{"formula": "Ta at the bcc Mo Σ11 (113)[1-10] symmetric tilt boundary", "case": "replacing the most tightly squeezed molybdenum atom, one solute atom for every 0.99 nm²", "xc": "DFT (r2SCAN)", "remark": "this method missed its lab check", "energy change on moving the solute from a substitutional site in bulk Mo to the segregation site [eV]": 0.46}